PW91 gives TaMoS4 [Cm, #8] (biaxial ε∥ = +0.75%, (100) plane) a DOS within ~0.2 eV of EF of 0.445 states/eV per atom.
DFT-r2SCAN gives TiTaNbN3 [Imm2, #44] (+0.5% [010] uniaxial strain) a DOS within ~0.2 eV of EF of 0.386 states/eV per atom, an E(ε) − E(0) of 0.501 meV per atom and a σ (uniaxial, tension positive) of 3.074 GPa.
DFT (LDA) gives MnAlPb [P4/nmm] (on the lattice of MnAlGe) a DOS within ~0.2 eV of EF of 0.688 states/eV per atom, a spin polarization ratio near the Fermi energy of -61.24 % and a maximum local spin moment of 1.464 Bohr magnetons.
PBE+D3(BJ) predicts that alpha′-Ag3In [Pm-3m] (remark: doubtful) has a DOS within ~0.2 eV of EF of 0.297 states/eV per atom.
SCC-DFTB (tight binding) predicts that hcp elemental silver [P63/mmc, #194] has a DOS within ~0.2 eV of EF of 0.355 states/eV per atom and a Fermi velocity averaged over the Fermi surface of 11.11 10⁵ m/s.
PBE+rVV10L predicts that Ta3WC4 [R-3m, #166] (P = 5 GPa) has a DOS within ~0.2 eV of EF of 0.333 states/eV per atom.
DFT-PBE gives TaNb4CN4 [Amm2, #38] (strained +1.5% in shear between [010] and [100]) a DOS within ~0.2 eV of EF of 0.334 states/eV per atom, an E(ε) − E(0) of 1.444 meV per atom and a shear component of the stress tensor of 2.800 GPa.
DFT (LDA) predicts that AuIn4 [Ccce, #68] (biaxial ε∥ = -1%, (010) plane) has a DOS within ~0.2 eV of EF of 0.403 states/eV per atom.
revTPSS gives SrZrPt2Ga2 [Imm2] (at 0.5 GPa) a DOS within ~0.2 eV of EF of 0.594 states/eV per atom.
DFT (LDA) predicts that Sr2FeBiO6 [Fm-3m, #225] (remark: not the ground state; doubtful) has a DOS within ~0.2 eV of EF of 0.198 states/eV per atom and a spin polarization ratio near the Fermi energy of -83.63 %.
DFT-PBE gives AgCd [P4/mmm, #123] a DOS within ~0.2 eV of EF of 0.246 states/eV per atom, a Fermi velocity averaged over the Fermi surface of 14.68 10⁵ m/s, a Voigt–Reuss–Hill shear modulus of 14.39 GPa, a VRH-averaged elastic modulus E of 40.54 GPa, an elastic constant C11 of 90.96 GPa and an elastic constant C12 of 57.21 GPa.
PW91 gives NiPd [R-3m, #166] a DOS within ~0.2 eV of EF of 1.622 states/eV per atom, a Fermi velocity averaged over the Fermi surface of 2.811 10⁵ m/s, a spin polarization ratio near the Fermi energy of -80.05 % and a maximum local spin moment of 0.836 Bohr magnetons.
DFT (LDA) predicts that MoVS4 [P-6m2, #187] (biaxial ε∥ = +3%, (0001) plane) has a DOS within ~0.2 eV of EF of 0.429 states/eV per atom, a spin polarization ratio near the Fermi energy of -37.67 % and a maximum local spin moment of 0.551 Bohr magnetons.
DFT-PBEsol predicts that V3Zn [Pmm2, #25] has a DOS within ~0.2 eV of EF of 1.199 states/eV per atom.
DFT-PBE gives As [Pm-3m] a DOS within ~0.2 eV of EF of 0.419 states/eV per atom and a Fermi velocity averaged over the Fermi surface of 16.30 10⁵ m/s.
PBE+rVV10L predicts that HfZrCrN3 [Imm2, #44] (P = 6 GPa) (remark: doubtful) has a DOS within ~0.2 eV of EF of 0.418 states/eV per atom.
DFT-PBEsol gives V3Re [P4/mmm, #123] (in the Mo3Re lattice) a DOS within ~0.2 eV of EF of 1.293 states/eV per atom and a Fermi velocity averaged over the Fermi surface of 3.318 10⁵ m/s.
DFT (LDA) gives CrPbO4 [Cmmm] (+0.5% biaxial strain in the (001) plane) a DOS within ~0.2 eV of EF of 0.405 states/eV per atom, a spin polarization ratio near the Fermi energy of 92.26 % and a maximum local spin moment of 1.855 Bohr magnetons.
optB88-vdW predicts that hcp Li [P63/mmc] (+3.6% biaxial strain in the (11-20) plane, other dimensions held) has a DOS within ~0.2 eV of EF of 0.495 states/eV per atom, a Fermi velocity averaged over the Fermi surface of 8.045 10⁵ m/s, an E(ε) − E(0) of 5.278 meV per atom and an avg. in-plane stress (+ = tension) of 1.105 GPa.
DFT-PBE gives Li2ScTaRh4 [R-3m] a DOS within ~0.2 eV of EF of 0.459 states/eV per atom.
WC gives fluorite-type PtAl2 [Fm-3m] a DOS within ~0.2 eV of EF of 0.390 states/eV per atom and a Fermi velocity averaged over the Fermi surface of 9.970 10⁵ m/s.
DFT-PBEsol predicts that Sn2GeSi [Pmm2, #25] (-2.25% strain along [100], no Poisson relaxation) (remark: doubtful) has a DOS within ~0.2 eV of EF of 0.086 states/eV per atom.
WC predicts that NbCo2Pt [P4/mmm, #123] has a DOS within ~0.2 eV of EF of 0.538 states/eV per atom, a Fermi velocity averaged over the Fermi surface of 3.045 10⁵ m/s, a spin polarization ratio near the Fermi energy of -33.41 % and a maximum local spin moment of 0.459 Bohr magnetons.
DFT-r2SCAN gives Ti4Cr2AlSn [R-3m] (on the lattice of Ti4Mo2AlSn) (remark: doubtful) a DOS within ~0.2 eV of EF of 0.475 states/eV per atom.